DFT results

Compound, Symmetry, Case, Method, Remark, Result, experiment
Sc4Ga3Ge, "Pmm2, no. 25", "Ga-site Li (site 1 of 3), 1-in-12 replacement", GGA-PBEsol, -, density of electronic states g(E) within roughly 0.4 eV on either side of the Fermi level 0.807 states/eV per atom, -
BaAuCu, "P-6m2, no. 187", "neutral antisite Au on the Cu sublattice, pure-element reservoirs, 24-atom supercell", r²SCAN, -, formation energy E_f -1.06 eV, -
CoAuSn6, "R-3, no. 148", "Au-site Pt, 1-in-4 replacement", r²SCAN, doubtful, substitution energy E_sub -0.51 eV, -
Ga7P3As4, R3m, "neutral As vacancy (site 2 of 4), 42-atom cell", HSE12s, -, calculated HOMO-LUMO gap 0.000 eV, -
Hf2CuGe2(001) surface, "C2/m, no. 12", 8.6-Å-thick slab, r²SCAN, -, work function Φ 3.89 eV, -
Mg4FeCu15In4, "R3m, no. 160", -, r²SCAN, -, cell parameter a 9.902 Å; lattice constant c 12.12 Å, -
Co2MgAl, "I4/mmm, no. 139", -, r2SCAN+rVV10, -, density of electronic states g(E) within roughly 0.4 eV on either side of the Fermi level 0.750 states/eV per atom, -
Sc7NiBr12, "R-3, no. 148", -, r2SCAN+rVV10, -, largest local magnetic moment (spin contribution) 0.559 μ_B, -
Mg2ZrTiN4, "P2/m, no. 10", "neutral Zr vacancy, 48-atom host supercell", r2SCAN0, doubtful, calculated largest energy gap near the Fermi level 1.023 eV, -
TaAu5, -, "(10-10) film, ~13 Å thick ({11-20} of the parent hexagonal lattice), outermost Au replaced by Hg", GGA-PBEsol, -, average nearest-neighbour interatomic distance 2.794 Å; thickness between the outermost atoms 11.96 Å; nearest-neighbour separation between a substitutional atom and the host film 2.792 Å, -
La9CoNi2Bi3, "P-3m1, no. 164", -, N12, -, calculated E_g 0.00 eV, -
ZrVGe(001) surface, "I4/mmm, no. 139", 7.2-Å-thick slab, r2SCAN+rVV10, -, E_surf 1.98 J m-2, -
AgPS, "Pnma, no. 62", -, SevenNet-0 (machine-learned potential), -, incompressibility 36 GPa, -
La2Pd6P, -, "(0001) film, thickness ≈ 11 Å, indices referred to the ordered cell", GGA-PBEsol, -, calculated E_g 0.00 eV, -
γ-sodium molybdate, -, "neutral O self-interstitial, 28-atom host supercell", RS-DDH, -, calculated largest energy gap near the Fermi level 6.988 eV; calculated HOMO-LUMO gap 6.988 eV, "undoped Na2MoO4 (Fd-3m): optical gap 4.57 eV (absorption edge from [F(R)hv]^2 plot, UV-Vis diffuse reflectance)"
Na2YScSe4, "P2/m, no. 10", "Se-site S (next to 3 Na, 2 Sc and 1 Y), S doping level: 6.25%", HSE, -, cell parameter a 6.959 Å; unit cell dimension b 4.016 Å; lattice constant c 7.302 Å; mean distance between the dopant and its 6 nearest neighbours 2.859 Å; lattice volume change on a per-atom basis -0.733 %, -
RhAg8, "I4/mmm, no. 139", -, PET-OMAD-S (machine-learned potential), without LO-TO splitting, ω_max(Γ) 170 cm⁻¹, -
AuCoO2, "P6_3/mmc, no. 194", "neutral antisite Co on the Au sublattice, 32-atom host supercell", GGA-PBEsol, "doubtful: the moment doesn't fit the electron count, so bands are partly filled on this k-mesh", total magnetic moment per cell 2.157 μ_B; largest local magnetic moment (spin contribution) 1.774 μ_B, -
IrPt, "P4/nmm, no. 129", "neutral Pt vacancy, 32-site supercell, μ_Pt at the Pt-rich limit", PET-OMat-S (machine-learned potential), -, formation energy E_f 1.21 eV, -
cubic perovskite rubidium calcium hydride, -, -, DFT-LDA, -, incompressibility 29 GPa, -
HfSnSe2Te2, "P-3m1, no. 164", "neutral antisite Te on the Sn sublattice, pure-element reservoirs, 24-atom supercell", SevenNet-0 (machine-learned potential), doubtful: it includes the strain energy of another functional's geometry, formation energy E_f 1.18 eV, -
V5Ni, "Cmmm, no. 65", -, PET-OMat-S (machine-learned potential), -, incompressibility 180 GPa, -
Be3ZnTe4, "P-43m, no. 215", "Be-site Ga, 1-in-12 replacement", DD-r2SCANH, doubtful, total magnetic moment per cell 0.500 μ_B; largest local magnetic moment (spin contribution) 0.126 μ_B, -
SrMoNiP2, I-4m2, "neutral Mo-on-Ni antisite, 25-atom cell", HSEsol, -, density of electronic states g(E) within roughly 0.4 eV on either side of the Fermi level 0.378 states/eV per atom, -
Nb2Fe3Co, "P6_3/mmc, no. 194", "Fe-site Al, 1-in-18 replacement", SevenNet-0 (machine-learned potential), -, substitution energy E_sub -0.67 eV, -
BiSb2Te4, "R-3m, no. 166", "sheet, 1 ML", rVV10, "doubtful: differences from other cells or methods may come from unequal k-meshes, smearings or other settings", cleaving energy 0.49 J m-2, -
SrPb2Te3, "Immm, no. 71", -, r²SCAN, -, E_f -1.01 eV atom⁻¹, -
Co2BiO6(11-20) surface, "P-31m, no. 162", 9.7-Å-thick slab, HISS, -, largest local magnetic moment (spin contribution) 1.233 μ_B, -
MAX-phase Ti2GaN, -, "Ga-site Zn, 1-in-8 replacement", N12, -, density of electronic states g(E) within roughly 0.4 eV on either side of the Fermi level 0.448 states/eV per atom, -
La2Au4GaGe3, "P-4m2, no. 115", "Ga-site Cu, 1-in-4 replacement", GGA-PBEsol, -, density of electronic states g(E) within roughly 0.4 eV on either side of the Fermi level 0.373 states/eV per atom, -
RbSeS2, "P1, no. 1", -, GGA-PBEsol, -, mean high-frequency relative permittivity 7.327; static refractive index n(0) averaged over directions 2.707, -
stannite copper cadmium germanium selenide, -, "Cd-site Ag, 1-in-5 replacement", PET-OMat-S (machine-learned potential), -, substitution energy E_sub 0.73 eV, -